Computed values

With r²SCAN with HSE06 band edges, we obtain for a cobalt dopant on a zirconium site in zirconium oxide in P42/nmc (growth conditions chosen to minimise the dopant's formation energy, chemical potentials of -1.77 eV (Co) and -8.96 eV (Zr) referenced to the elements) (remark: a lower state may be missing; not checked against measurements) a formation energy with Fermi level at valence band top (charge -4) of 17.30 eV.

Calculations on a copper dopant on a magnesium site in ordered Mg0.25Zn0.75Se in P-43m (ordered alloy, at the chemical-potential limit that minimizes the defect formation energy, μ_Cu = -0.15 eV and μ_Mg = -2.69 eV referenced to the elements) with r²SCAN with HSE06 band edges (remark: not checked against measurements) yield a formation energy with Fermi level at valence band top (charge +1) of 0.18 eV, a formation energy with Fermi level at valence band top (charge 0) of 0.56 eV, a formation energy with Fermi level at valence band top (charge -1) of 1.56 eV and a formation energy with Fermi level in mid gap of 0.24 eV.

Calculations on a niobium dopant on a cadmium site in zinc-blende cadmium telluride (growth conditions chosen to minimise the dopant's formation energy, chemical potentials of -0.17 eV (Nb) and -0.18 eV (Cd) referenced to the elements) with r²SCAN+rVV10 with HSE06 band edges (remark: not checked against measurements) yield a formation energy with Fermi level at valence band top (charge +2) of 0.63 eV, a formation energy with Fermi level at valence band top (charge +1) of 0.80 eV, a formation energy with Fermi level at valence band top (charge 0) of 2.35 eV and a formation energy with Fermi level in mid gap of 1.58 eV.

Calculations on a rhodium dopant on a magnesium site in ordered Mg0.5Zn0.5O in Pmc21 (ordered alloy, at the chemical-potential limit that minimizes the defect formation energy, μ_Rh = 0 eV and μ_Mg = -4.36 eV referenced to the elements) with r²SCAN with HSE06 band edges (remark: the host itself is unstable; the chemical potentials are unsure; an unsure finite-size correction; not checked against measurements) yield a formation energy with Fermi level at valence band top (charge +3) of -1.66 eV.

With hybrid DFT (HSE06), we obtain for a phosphorus dopant on an yttrium site in yttrium aluminum garnet (Y3Al5O12) (μ_i = μ_i(pure element) for every species) (remark: a hybrid suits this metal reservoir poorly; not checked against measurements) a formation energy with Fermi level at valence band top (charge -2) of 18.37 eV.

Calculations on a scandium dopant on a zirconium site in ordered Hf0.5Zr0.5O2 in P21 (ordered alloy, at the chemical-potential limit that minimizes the defect formation energy, μ_Sc = -8.01 eV and μ_Zr = -9.04 eV referenced to the elements) with r²SCAN with HSE06 band edges (remark: not checked against measurements) yield a formation energy with Fermi level at valence band top (charge +1) of 0.75 eV, a formation energy with Fermi level at valence band top (charge -1) of 2.50 eV and a formation energy with Fermi level in mid gap of -0.35 eV.

With hybrid DFT (HSE06), we obtain for In on Bi's site in Aurivillius-phase SrBi2Ta2O9 in Cmc21 (with the pure elements as reservoirs) (remark: a lower state may be missing; not checked against measurements) a formation energy with Fermi level at valence band top (charge -2) of 6.55 eV.

Calculations on a silver dopant on a molybdenum site in 3R-molybdenum(IV) sulfide (μ_i = μ_i(pure element) for every species) with hybrid DFT (HSE06) (remark: a lower state may be missing; a hybrid suits this metal reservoir poorly; not checked against measurements) yield a formation energy with Fermi level at valence band top (charge -2) of 8.88 eV.

With r²SCAN with HSE06 band edges, we obtain for a barium dopant on a calcium site in calcium fluoride in Fm-3m (growth conditions chosen to minimise the dopant's formation energy, chemical potentials of -10.36 eV (Ba) and -10.54 eV (Ca) referenced to the elements) (remark: the defect may not keep this charge in a larger cell; not checked against measurements) a formation energy with Fermi level at valence band top (charge -2) of 19.93 eV.

Calculations on an iron interstitial in 1T-hafnium disulphide (best-case growth conditions for incorporation, μ_Fe = 0 eV with the elemental standard state as zero) with r²SCAN+rVV10 with HSE06 band edges (remark: a lower state may be missing; not checked against measurements) yield a formation energy with Fermi level at valence band top (charge +3) of -2.23 eV, a formation energy with Fermi level at valence band top (charge +2) of -2.14 eV, a formation energy with Fermi level at valence band top (charge +1) of -1.01 eV, a formation energy with Fermi level at valence band top (charge 0) of 0.36 eV and a formation energy with Fermi level in mid gap of -0.29 eV.

Calculations on a boron dopant on a lanthanum site in rhombohedral lanthanum aluminum oxide in R-3c (μ_i = μ_i(pure element) for every species) with hybrid DFT (HSE06) (remark: a hybrid suits this metal reservoir poorly; not checked against measurements) yield a formation energy with Fermi level at valence band top (charge -2) of 15.87 eV.

Calculations on Al on Dy's site in Dy2O3 in Ia-3 (on the 8a site with 6 O neighbours at a mean 2.28 Å, in the growth that favours it most, with chemical potentials relative to the elements of -6.92 eV for Al and -7.83 eV for Dy) with r²SCAN with HSE06 band edges (remark: the guest's 4f shell is frozen; not checked against measurements) yield a formation energy with Fermi level at valence band top (charge 0) of 2.12 eV and a formation energy with Fermi level in mid gap of 2.12 eV.

With r²SCAN with HSE06 band edges, we obtain for Ni on Al's site in GaAl3P4 in P-43m (an ordered alloy, in the growth that favours it most, with chemical potentials relative to the elements of -0.66 eV for Ni and -1.19 eV for Al) (remark: an unsure finite-size correction; not checked against measurements) a formation energy with Fermi level at valence band top (charge -3) of 7.90 eV.

With r²SCAN+rVV10 with HSE06 band edges, we obtain for a tin dopant on a selenium site in cristobalite-like germanium diselenide in I-42d (growth conditions chosen to minimise the dopant's formation energy, chemical potentials of -0.54 eV (Sn) and -0.42 eV (Se) referenced to the elements) (remark: not converged with the cell's size; not checked against measurements) a formation energy with Fermi level at valence band top (charge +1) of 0.71 eV.

Calculations on a ruthenium interstitial in silicon carbodiimide nitride in Aea2 (best-case growth conditions for incorporation, μ_Ru = 0 eV with the elemental standard state as zero) with r²SCAN with HSE06 band edges (remark: a lower state may be missing; not checked against measurements) yield a formation energy with Fermi level at valence band top (charge +1) of 1.26 eV, a formation energy with Fermi level at valence band top (charge 0) of 3.63 eV, a formation energy with Fermi level at valence band top (charge -1) of 7.53 eV, a formation energy with Fermi level at valence band top (charge -2) of 11.17 eV and a formation energy with Fermi level in mid gap of 3.63 eV.

With hybrid DFT (HSE06), we obtain for Cd on Pb's site in PbZrO3 in Pbam (on the 4h site with 8 O neighbours at a mean 2.73 Å, with the pure elements as reservoirs) (remark: not checked against measurements) a formation energy with Fermi level at valence band top (charge +2) of -0.34 eV.

With r²SCAN+rVV10 with HSE06 band edges, we obtain for an erbium dopant on a cadmium site in ordered Mg0.75Cd0.25Te in P-43m (ordered alloy, μ(Er) = 0 eV, μ(Cd) = 0 eV, with μ = 0 for each pure element) (remark: the guest's 4f shell is frozen; not checked against measurements) a formation energy with Fermi level at valence band top (charge +1) of -2.94 eV, a formation energy with Fermi level at valence band top (charge -1) of 2.80 eV and a formation energy with Fermi level in mid gap of -1.57 eV.

With r²SCAN with HSE06 band edges, we obtain for a tantalum dopant on a carbon site in 4H-silicon carbide in P63mc (at the 2a Wyckoff position, CN = 4 (Si), d_avg = 1.89 Å, growth conditions most favourable for incorporation, Δμ(Ta) = -0.98 eV, Δμ(C) = -0.39 eV, zero = pure element) (remark: an unsure finite-size correction; not checked against measurements) a formation energy with Fermi level at valence band top (charge +5) of 6.58 eV and a formation energy with Fermi level at valence band top (charge +4) of 5.99 eV.

With r²SCAN with HSE06 band edges, we obtain for Ir on Mg's site in rutile MgF2 in P42/mnm (in the growth that favours it most, with chemical potentials relative to the elements of 0 eV for Ir and -7.32 eV for Mg) (remark: not checked against measurements) a formation energy with Fermi level at valence band top (charge +1) of -3.17 eV, a formation energy with Fermi level at valence band top (charge 0) of 2.45 eV, a formation energy with Fermi level at valence band top (charge -1) of 9.96 eV, a formation energy with Fermi level at valence band top (charge -2) of 18.55 eV and a formation energy with Fermi level in mid gap of 1.56 eV.

With r²SCAN with HSE06 band edges, we obtain for Na on Al's site in Ga3AlP4 in P-43m (an ordered alloy, in the growth that favours it most, with chemical potentials relative to the elements of -0.71 eV for Na and -1.18 eV for Al) (remark: not checked against measurements) a formation energy with Fermi level at valence band top (charge +3) of 3.82 eV, a formation energy with Fermi level at valence band top (charge 0) of 3.39 eV, a formation energy with Fermi level at valence band top (charge -2) of 4.84 eV and a formation energy with Fermi level in mid gap of 2.56 eV.

With r²SCAN with HSE06 band edges, we obtain for La on Zn's site in Zn4SeS3 in P-43m (an ordered alloy, in the growth that favours it most, with chemical potentials relative to the elements of -3.35 eV for La and -0.01 eV for Zn) (remark: not converged with the cell's size; not checked against measurements) a formation energy with Fermi level at valence band top (charge +1) of 0.17 eV, a formation energy with Fermi level at valence band top (charge -1) of 6.28 eV and a formation energy with Fermi level in mid gap of 1.68 eV.

Calculations on N on O's site in ZrSiO4 in I41/amd (with the pure elements as reservoirs) with hybrid DFT (HSE06) (remark: an unsure finite-size correction; not checked against measurements) yield a formation energy with Fermi level at valence band top (charge +5) of -1.53 eV.

With r²SCAN with HSE06 band edges, we obtain for a scandium dopant on a silicon site in α-quartz silicon dioxide (growth conditions chosen to minimise the dopant's formation energy, chemical potentials of -8.22 eV (Sc) and -6.86 eV (Si) referenced to the elements) (remark: not converged with the cell's size; not checked against measurements) a formation energy with Fermi level at valence band top (charge +1) of 2.99 eV.

With r²SCAN with HSE06 band edges, we obtain for a vanadium dopant on a titanium site in tetragonal lead titanium oxide in P4mm (growth conditions chosen to minimise the dopant's formation energy, chemical potentials of -2.75 eV (V) and -4.66 eV (Ti) referenced to the elements) (remark: not checked against measurements) a formation energy with Fermi level at valence band top (charge +1) of -1.30 eV, a formation energy with Fermi level at valence band top (charge 0) of 0.14 eV and a formation energy with Fermi level in mid gap of 0.14 eV.